DFT results

We ran vdW-DF2 on atomic H adsorbed on Mo(110), with half a layer of O in threefold hollows (2×1) (coverage 0.89 per nm²) and found that its shortest bond length between an H atom of the adsorbate and an Mo atom of the surface is 1.89 Å.